DFT results

MN15 run on Cu3AgZn2Zr2Se8 (space group C2, monoclinic) (remark: doubtful: it includes the strain energy of another functional's geometry) finished: enthalpy of mixing ΔH_mix from the Fmm2 end members Cu2ZnZrSe4 and Ag2ZnZrSe4 = 1.484 meV/atom